Relaxed structures from a DFT study of the reaction SiH4 → SiH3* + H* (dissociative adsorption) on bare Cu(110)

They can include metastable forms and reference structures, such as a clean host or a free molecule. Learned potentials proposed many of the starting structures, and made any amorphous part.

A slab (Cu72H4Si), relaxed in r2SCAN+rVV10 with the first 24 atoms held:
77
Lattice="10.07 0 0 0 10.6809 0 0 0 25" pbc="T T F"
Cu 1.259 1.78 6
Cu 3.776 1.78 6
Cu 6.294 1.78 6
Cu 8.811 1.78 6
Cu 1.259 5.34 6
Cu 3.776 5.34 6
Cu 6.294 5.34 6
Cu 8.811 5.34 6
Cu 1.259 8.901 6
Cu 3.776 8.901 6
Cu 6.294 8.901 6
Cu 8.811 8.901 6
Cu 0 0 7.259
Cu 2.518 0 7.259
Cu 5.035 0 7.259
Cu 7.552 0 7.259
Cu 0 3.56 7.259
Cu 2.518 3.56 7.259
Cu 5.035 3.56 7.259
Cu 7.552 3.56 7.259
Cu 0 7.121 7.259
Cu 2.518 7.121 7.259
Cu 5.035 7.121 7.259
Cu 7.552 7.121 7.259
Cu 1.259 1.78 8.52
Cu 3.775 1.78 8.519
Cu 6.294 1.78 8.512
Cu 8.813 1.78 8.519
Cu 1.259 5.347 8.507
Cu 3.776 5.343 8.511
Cu 6.294 5.344 8.524
Cu 8.812 5.343 8.511
Cu 1.259 8.894 8.507
Cu 3.776 8.898 8.511
Cu 6.294 8.897 8.524
Cu 8.812 8.899 8.511
Cu 5.039 0.004 9.756
Cu 7.549 0.004 9.756
Cu -0.001 3.561 9.757
Cu 2.518 3.562 9.757
Cu 5.039 3.557 9.756
Cu 7.548 3.557 9.756
Cu 2.52 7.121 9.798
Cu 5.031 7.121 9.775
Cu 7.557 7.121 9.775
Cu 10.068 7.121 9.798
Cu -0.001 10.68 9.757
Cu 2.518 10.68 9.757
Cu 1.259 1.781 11.071
Cu 3.777 1.78 11.071
Cu 6.294 1.78 11.071
Cu 8.811 1.78 11.071
Cu 1.259 5.339 11.053
Cu 3.787 5.329 11.054
Cu 6.294 5.335 11.081
Cu 8.801 5.329 11.054
Cu 1.259 8.903 11.054
Cu 3.787 8.912 11.054
Cu 6.294 8.906 11.081
Cu 8.801 8.913 11.054
Cu 0 0.004 12.2
Cu 2.518 0.004 12.2
Cu 5.035 0.009 12.211
Cu 7.552 0.009 12.211
Cu 0 3.557 12.2
Cu 2.518 3.558 12.2
Cu 5.035 3.552 12.211
Cu 7.553 3.552 12.211
Cu 5.034 7.12 12.215
Cu 7.553 7.121 12.215
Cu 2.539 7.12 12.268
Cu 10.049 7.12 12.268
H 2.911 7.12 13.817
H 9.678 7.12 13.817
Si 1.259 7.123 14.215
H 1.259 5.912 15.074
H 1.259 8.342 15.062

A slab (Cu72H4Si), relaxed in r2SCAN+rVV10 with the first 24 atoms held:
77
Lattice="10.07 0 0 0 10.6809 0 0 0 25" pbc="T T F"
Cu 1.259 1.78 6
Cu 3.776 1.78 6
Cu 6.294 1.78 6
Cu 8.811 1.78 6
Cu 1.259 5.34 6
Cu 3.776 5.34 6
Cu 6.294 5.34 6
Cu 8.811 5.34 6
Cu 1.259 8.901 6
Cu 3.776 8.901 6
Cu 6.294 8.901 6
Cu 8.811 8.901 6
Cu 0 0 7.259
Cu 2.518 0 7.259
Cu 5.035 0 7.259
Cu 7.552 0 7.259
Cu 0 3.56 7.259
Cu 2.518 3.56 7.259
Cu 5.035 3.56 7.259
Cu 7.552 3.56 7.259
Cu 0 7.121 7.259
Cu 2.518 7.121 7.259
Cu 5.035 7.121 7.259
Cu 7.552 7.121 7.259
Cu 1.258 1.77 8.514
Cu 3.778 1.777 8.511
Cu 6.294 1.778 8.518
Cu 8.811 1.778 8.51
Cu 1.261 5.341 8.523
Cu 3.771 5.341 8.522
Cu 6.292 5.34 8.512
Cu 8.817 5.341 8.519
Cu 1.258 8.912 8.515
Cu 3.778 8.904 8.512
Cu 6.294 8.902 8.516
Cu 8.811 8.903 8.509
Cu 2.525 0.001 9.794
Cu 5.033 0 9.776
Cu 7.552 0 9.767
Cu 10.065 0 9.8
Cu 0 3.556 9.758
Cu 2.514 3.553 9.762
Cu 5.039 3.562 9.756
Cu 7.552 3.564 9.753
Cu 0.001 7.126 9.76
Cu 2.514 7.127 9.764
Cu 5.039 7.117 9.756
Cu 7.551 7.116 9.753
Cu 3.778 1.788 11.048
Cu 3.781 8.889 11.047
Cu 1.261 1.767 11.072
Cu 6.29 1.781 11.067
Cu 8.806 1.786 11.054
Cu 1.256 5.339 11.072
Cu 3.776 5.339 11.071
Cu 6.296 5.338 11.07
Cu 8.81 5.339 11.074
Cu 1.262 8.913 11.072
Cu 6.291 8.9 11.067
Cu 8.805 8.893 11.052
Cu 7.54 0.001 12.191
Cu 2.516 3.564 12.202
Cu 5.035 3.566 12.205
Cu 7.551 3.561 12.205
Cu 10.068 3.56 12.2
Cu 2.516 7.112 12.203
Cu 5.037 7.111 12.203
Cu 7.551 7.117 12.203
Cu 10.067 7.116 12.199
Cu 5.019 0.001 12.255
Cu 10.047 0.004 12.287
Cu 2.545 -0.001 12.352
H 3.81 10.654 13.359
H 9.701 10.591 13.954
Si 1.216 10.523 14.229
H 1.325 9.245 14.982
H 1.393 0.97 15.18

A slab (Cu72H4Si), relaxed in r2SCAN+rVV10 with the first 24 atoms held:
77
Lattice="10.07 0 0 0 10.6809 0 0 0 25" pbc="T T F"
Cu 1.259 1.78 6
Cu 3.776 1.78 6
Cu 6.294 1.78 6
Cu 8.811 1.78 6
Cu 1.259 5.34 6
Cu 3.776 5.34 6
Cu 6.294 5.34 6
Cu 8.811 5.34 6
Cu 1.259 8.901 6
Cu 3.776 8.901 6
Cu 6.294 8.901 6
Cu 8.811 8.901 6
Cu 0 0 7.259
Cu 2.518 0 7.259
Cu 5.035 0 7.259
Cu 7.552 0 7.259
Cu 0 3.56 7.259
Cu 2.518 3.56 7.259
Cu 5.035 3.56 7.259
Cu 7.552 3.56 7.259
Cu 0 7.121 7.259
Cu 2.518 7.121 7.259
Cu 5.035 7.121 7.259
Cu 7.552 7.121 7.259
Cu 1.258 1.781 8.509
Cu 3.778 1.78 8.509
Cu 6.293 1.78 8.522
Cu 8.812 1.78 8.522
Cu 1.258 5.34 8.508
Cu 3.778 5.34 8.509
Cu 6.293 5.341 8.522
Cu 8.812 5.341 8.522
Cu 1.261 8.901 8.511
Cu 3.774 8.901 8.511
Cu 6.292 8.901 8.523
Cu 8.814 8.901 8.523
Cu 0.004 0.005 9.769
Cu 2.518 0.006 9.781
Cu 5.031 0.005 9.769
Cu 7.553 0.001 9.761
Cu 0.002 3.56 9.759
Cu 2.518 3.56 9.757
Cu 5.033 3.56 9.759
Cu 7.553 3.56 9.759
Cu 0.004 7.116 9.769
Cu 2.518 7.114 9.781
Cu 5.032 7.116 9.769
Cu 7.553 7.12 9.761
Cu 1.262 1.776 11.067
Cu 3.774 1.775 11.068
Cu 6.297 1.788 11.074
Cu 8.808 1.788 11.074
Cu 1.262 5.345 11.067
Cu 3.774 5.346 11.068
Cu 6.297 5.333 11.074
Cu 8.808 5.333 11.074
Cu 1.242 8.901 11.052
Cu 3.794 8.901 11.052
Cu 6.302 8.901 11.075
Cu 8.804 8.901 11.076
Cu 5.062 0.011 12.209
Cu 7.553 0.006 12.215
Cu 10.044 0.012 12.209
Cu 0 3.56 12.207
Cu 2.518 3.561 12.198
Cu 5.035 3.56 12.206
Cu 7.553 3.56 12.221
Cu 5.062 7.11 12.209
Cu 7.553 7.114 12.215
Cu 10.044 7.109 12.209
Cu 2.517 7.16 12.251
Cu 2.517 10.641 12.251
H 2.499 7.145 13.809
H 2.499 10.658 13.809
Si 2.507 8.901 13.863
H 1.297 8.901 14.731
H 3.71 8.899 14.739

A slab (Cu72H4Si), relaxed in r2SCAN+rVV10 with the first 24 atoms held:
77
Lattice="10.07 0 0 0 10.6809 0 0 0 25" pbc="T T F"
Cu 1.259 1.78 6
Cu 3.776 1.78 6
Cu 6.294 1.78 6
Cu 8.811 1.78 6
Cu 1.259 5.34 6
Cu 3.776 5.34 6
Cu 6.294 5.34 6
Cu 8.811 5.34 6
Cu 1.259 8.901 6
Cu 3.776 8.901 6
Cu 6.294 8.901 6
Cu 8.811 8.901 6
Cu 0 0 7.259
Cu 2.518 0 7.259
Cu 5.035 0 7.259
Cu 7.552 0 7.259
Cu 0 3.56 7.259
Cu 2.518 3.56 7.259
Cu 5.035 3.56 7.259
Cu 7.552 3.56 7.259
Cu 0 7.121 7.259
Cu 2.518 7.121 7.259
Cu 5.035 7.121 7.259
Cu 7.552 7.121 7.259
Cu 1.259 1.778 8.511
Cu 3.776 1.774 8.508
Cu 6.293 1.778 8.511
Cu 8.811 1.777 8.525
Cu 1.26 5.34 8.519
Cu 3.776 5.341 8.52
Cu 6.292 5.34 8.519
Cu 8.811 5.34 8.512
Cu 1.259 8.903 8.511
Cu 3.776 8.908 8.507
Cu 6.293 8.903 8.511
Cu 8.811 8.905 8.524
Cu 0.003 0 9.775
Cu 2.515 0.001 9.798
Cu 5.037 0.001 9.798
Cu 7.549 0 9.775
Cu 2.517 3.559 9.757
Cu 5.035 3.559 9.757
Cu 7.556 3.564 9.756
Cu 10.066 3.564 9.756
Cu 2.516 7.122 9.757
Cu 5.036 7.122 9.757
Cu 7.557 7.116 9.756
Cu 10.065 7.116 9.756
Cu 1.249 1.791 11.055
Cu 3.776 1.781 11.056
Cu 6.303 1.791 11.056
Cu 8.811 1.786 11.082
Cu 1.258 5.34 11.072
Cu 3.776 5.341 11.072
Cu 6.294 5.341 11.072
Cu 8.811 5.34 11.071
Cu 1.247 8.889 11.053
Cu 3.776 8.898 11.051
Cu 6.305 8.888 11.053
Cu 8.811 8.895 11.081
Cu 0.001 0 12.215
Cu 7.552 -0.001 12.215
Cu 0 3.568 12.212
Cu 2.517 3.563 12.201
Cu 5.035 3.564 12.201
Cu 7.552 3.568 12.212
Cu 0 7.111 12.211
Cu 2.517 7.118 12.202
Cu 5.035 7.118 12.202
Cu 7.553 7.112 12.211
Cu 2.496 0.001 12.269
Cu 5.056 0 12.269
H 2.123 10.615 13.815
H 5.429 10.615 13.815
Si 3.776 10.578 14.211
H 3.776 9.311 14.984
H 3.774 1.055 15.139

A slab (Cu72H4Si), relaxed in r2SCAN+rVV10 with the first 24 atoms held:
77
Lattice="10.07 0 0 0 10.6809 0 0 0 25" pbc="T T F"
Cu 1.259 1.78 6
Cu 3.776 1.78 6
Cu 6.294 1.78 6
Cu 8.811 1.78 6
Cu 1.259 5.34 6
Cu 3.776 5.34 6
Cu 6.294 5.34 6
Cu 8.811 5.34 6
Cu 1.259 8.901 6
Cu 3.776 8.901 6
Cu 6.294 8.901 6
Cu 8.811 8.901 6
Cu 0 0 7.259
Cu 2.518 0 7.259
Cu 5.035 0 7.259
Cu 7.552 0 7.259
Cu 0 3.56 7.259
Cu 2.518 3.56 7.259
Cu 5.035 3.56 7.259
Cu 7.552 3.56 7.259
Cu 0 7.121 7.259
Cu 2.518 7.121 7.259
Cu 5.035 7.121 7.259
Cu 7.552 7.121 7.259
Cu 1.261 1.776 8.517
Cu 3.779 1.777 8.535
Cu 6.29 1.779 8.507
Cu 8.809 1.779 8.515
Cu 1.262 5.343 8.519
Cu 3.777 5.339 8.515
Cu 6.291 5.338 8.513
Cu 8.811 5.345 8.52
Cu 1.261 8.902 8.518
Cu 3.779 8.904 8.508
Cu 6.292 8.902 8.515
Cu 8.809 8.898 8.513
Cu 2.519 3.565 9.756
Cu 5.037 3.559 9.794
Cu 7.553 3.567 9.76
Cu 10.067 3.57 9.756
Cu 0.002 7.121 9.761
Cu 2.523 7.122 9.761
Cu 5.036 7.123 9.756
Cu 7.549 7.122 9.755
Cu 2.513 10.675 9.775
Cu 5.035 10.677 9.796
Cu 7.555 10.671 9.762
Cu 10.068 10.671 9.773
Cu 1.226 1.796 11.025
Cu 6.318 1.78 11.017
Cu 3.758 1.765 11.079
Cu 8.817 1.769 11.07
Cu 1.271 5.334 11.081
Cu 3.783 5.337 11.067
Cu 6.294 5.345 11.076
Cu 8.812 5.351 11.069
Cu 1.267 8.889 11.064
Cu 3.771 8.914 11.07
Cu 6.289 8.9 11.073
Cu 8.821 8.896 11.069
Cu 2.519 3.54 12.218
Cu 0.001 3.571 12.202
Cu 7.572 3.569 12.197
Cu 0.004 7.11 12.212
Cu 2.526 7.111 12.206
Cu 5.035 7.124 12.202
Cu 7.556 7.125 12.208
Cu 7.573 10.667 12.19
Cu 2.475 0.03 12.296
Cu 5.062 3.603 12.296
Cu 5.047 10.641 12.298
Cu 0.026 10.671 12.273
H 1.243 10.621 13.361
Si 4.1 1.79 13.461
H 5.191 0.636 13.819
H 5.229 2.914 13.803
H 3.346 1.817 14.743

A slab (Cu72H4Si), relaxed in r2SCAN+rVV10 with the first 24 atoms held:
77
Lattice="10.07 0 0 0 10.6809 0 0 0 25" pbc="T T F"
Cu 1.259 1.78 6
Cu 3.776 1.78 6
Cu 6.294 1.78 6
Cu 8.811 1.78 6
Cu 1.259 5.34 6
Cu 3.776 5.34 6
Cu 6.294 5.34 6
Cu 8.811 5.34 6
Cu 1.259 8.901 6
Cu 3.776 8.901 6
Cu 6.294 8.901 6
Cu 8.811 8.901 6
Cu 0 0 7.259
Cu 2.518 0 7.259
Cu 5.035 0 7.259
Cu 7.552 0 7.259
Cu 0 3.56 7.259
Cu 2.518 3.56 7.259
Cu 5.035 3.56 7.259
Cu 7.552 3.56 7.259
Cu 0 7.121 7.259
Cu 2.518 7.121 7.259
Cu 5.035 7.121 7.259
Cu 7.552 7.121 7.259
Cu 1.257 1.781 8.51
Cu 3.777 1.779 8.516
Cu 6.295 1.784 8.512
Cu 8.811 1.784 8.52
Cu 1.26 5.341 8.51
Cu 3.773 5.341 8.514
Cu 6.292 5.334 8.526
Cu 8.814 5.34 8.513
Cu 1.257 8.901 8.523
Cu 3.774 8.903 8.51
Cu 6.295 8.903 8.515
Cu 8.814 8.9 8.514
Cu 2.521 0.01 9.774
Cu 5.039 0.014 9.772
Cu 7.551 0.013 9.759
Cu 10.067 0.012 9.756
Cu -0.001 3.56 9.761
Cu 2.514 3.562 9.761
Cu 5.034 3.553 9.762
Cu 7.558 3.551 9.761
Cu 2.515 7.117 9.792
Cu 5.039 7.113 9.761
Cu 7.553 7.115 9.761
Cu 10.066 7.12 9.792
Cu 1.266 8.91 11.042
Cu 3.808 8.895 11.009
Cu 8.78 8.912 11.032
Cu 1.265 1.771 11.073
Cu 3.76 1.782 11.069
Cu 6.287 1.771 11.076
Cu 8.831 1.762 11.091
Cu 3.775 5.342 11.074
Cu 6.298 5.32 11.072
Cu 8.808 5.337 11.077
Cu 1.254 5.358 11.068
Cu 6.288 8.92 11.067
Cu 7.551 0.006 12.204
Cu 7.555 3.543 12.211
Cu 0.003 3.562 12.202
Cu 2.511 3.574 12.201
Cu 5.034 3.558 12.209
Cu 5.055 7.11 12.196
Cu 7.528 7.117 12.196
Cu 0.035 10.639 12.236
Cu 4.996 0.005 12.276
Cu 2.568 7.116 12.277
Cu 10.012 7.114 12.272
Cu 2.523 10.634 12.322
H 3.775 10.623 13.365
Si 1.244 8.736 13.484
H 0.027 7.693 13.808
H 2.487 7.728 13.81
H 1.216 9.271 14.878

A slab (Cu72H4Si), relaxed in r2SCAN+rVV10 with the first 24 atoms held:
77
Lattice="10.07 0 0 0 10.6809 0 0 0 25" pbc="T T F"
Cu 1.259 1.78 6
Cu 3.776 1.78 6
Cu 6.294 1.78 6
Cu 8.811 1.78 6
Cu 1.259 5.34 6
Cu 3.776 5.34 6
Cu 6.294 5.34 6
Cu 8.811 5.34 6
Cu 1.259 8.901 6
Cu 3.776 8.901 6
Cu 6.294 8.901 6
Cu 8.811 8.901 6
Cu 0 0 7.259
Cu 2.518 0 7.259
Cu 5.035 0 7.259
Cu 7.552 0 7.259
Cu 0 3.56 7.259
Cu 2.518 3.56 7.259
Cu 5.035 3.56 7.259
Cu 7.552 3.56 7.259
Cu 0 7.121 7.259
Cu 2.518 7.121 7.259
Cu 5.035 7.121 7.259
Cu 7.552 7.121 7.259
Cu 3.779 1.779 8.539
Cu 6.29 1.782 8.507
Cu 8.81 1.78 8.518
Cu 1.263 5.337 8.521
Cu 3.773 5.333 8.516
Cu 6.291 5.343 8.508
Cu 8.815 5.339 8.52
Cu 1.262 8.903 8.515
Cu 3.779 8.905 8.512
Cu 6.293 8.906 8.514
Cu 8.808 8.897 8.513
Cu 1.261 1.776 8.553
Cu 0.005 3.556 9.773
Cu 2.51 3.551 9.775
Cu 5.04 3.569 9.792
Cu 7.553 3.575 9.759
Cu 0.003 7.119 9.753
Cu 2.523 7.119 9.756
Cu 5.035 7.128 9.752
Cu 7.55 7.124 9.752
Cu 2.515 10.68 9.769
Cu 5.036 10.68 9.797
Cu 7.554 10.673 9.763
Cu 10.066 10.671 9.758
Cu 6.32 1.784 11.018
Cu 1.219 1.784 11.139
Cu 3.776 1.788 11.086
Cu 8.801 1.786 11.068
Cu 1.271 5.35 11.08
Cu 3.783 5.355 11.062
Cu 6.294 5.357 11.067
Cu 8.815 5.368 11.063
Cu 1.269 8.884 11.055
Cu 3.769 8.912 11.078
Cu 6.286 8.893 11.068
Cu 8.817 8.89 11.065
Cu 2.534 3.588 12.231
Cu 7.571 3.591 12.194
Cu 10.063 3.615 12.218
Cu 0.006 7.13 12.218
Cu 2.523 7.126 12.214
Cu 5.035 7.128 12.209
Cu 7.555 7.128 12.215
Cu 10.051 10.633 12.238
Cu 7.561 10.656 12.189
Cu 2.51 0.003 12.27
Cu 5.069 3.627 12.298
Cu 5.051 10.631 12.301
H 1.2 0.881 12.847
Si 4.165 1.794 13.456
H 5.26 0.647 13.814
H 5.272 2.934 13.808
H 3.369 1.808 14.713

A slab (Cu72H4Si), relaxed in r2SCAN+rVV10 with the first 24 atoms held:
77
Lattice="10.07 0 0 0 10.6809 0 0 0 25" pbc="T T F"
Cu 1.259 1.78 6
Cu 3.776 1.78 6
Cu 6.294 1.78 6
Cu 8.811 1.78 6
Cu 1.259 5.34 6
Cu 3.776 5.34 6
Cu 6.294 5.34 6
Cu 8.811 5.34 6
Cu 1.259 8.901 6
Cu 3.776 8.901 6
Cu 6.294 8.901 6
Cu 8.811 8.901 6
Cu 0 0 7.259
Cu 2.518 0 7.259
Cu 5.035 0 7.259
Cu 7.552 0 7.259
Cu 0 3.56 7.259
Cu 2.518 3.56 7.259
Cu 5.035 3.56 7.259
Cu 7.552 3.56 7.259
Cu 0 7.121 7.259
Cu 2.518 7.121 7.259
Cu 5.035 7.121 7.259
Cu 7.552 7.121 7.259
Cu 1.26 1.782 8.515
Cu 3.775 1.78 8.511
Cu 6.291 1.779 8.55
Cu 8.811 1.785 8.517
Cu 1.261 5.346 8.512
Cu 3.779 5.335 8.516
Cu 6.291 5.331 8.521
Cu 8.808 5.33 8.522
Cu 1.261 8.905 8.507
Cu 3.773 8.904 8.535
Cu 6.29 8.904 8.514
Cu 8.812 8.902 8.515
Cu 2.517 0.008 9.797
Cu 5.037 0.009 9.762
Cu 7.553 0.011 9.762
Cu 10.067 0.012 9.763
Cu 5.038 3.547 9.78
Cu 7.542 3.549 9.78
Cu 0.002 3.564 9.756
Cu 2.517 3.565 9.757
Cu 2.516 7.124 9.79
Cu 5.034 7.112 9.75
Cu 7.554 7.108 9.751
Cu 10.069 7.117 9.758
Cu 1.238 8.897 11.014
Cu 6.327 8.881 11.018
Cu 1.26 1.788 11.077
Cu 3.769 1.784 11.07
Cu 8.812 1.799 11.072
Cu 1.259 5.347 11.072
Cu 8.811 5.345 11.065
Cu 3.772 5.36 11.065
Cu 6.284 5.362 11.082
Cu 3.791 8.91 11.072
Cu 8.81 8.906 11.069
Cu 6.283 1.783 11.178
Cu 10.056 0.006 12.192
Cu -0.001 3.575 12.209
Cu 2.514 3.577 12.203
Cu 5.017 3.614 12.222
Cu 7.558 3.613 12.228
Cu 7.554 7.124 12.209
Cu 10.057 7.115 12.204
Cu 5.041 7.159 12.226
Cu 7.559 10.656 12.24
Cu 2.496 0.039 12.296
Cu 2.496 7.081 12.302
Cu 5.038 10.621 12.263
H 6.285 0.883 12.851
Si 3.452 8.901 13.465
H 2.336 7.76 13.81
H 2.329 10.036 13.807
H 4.179 8.892 14.765
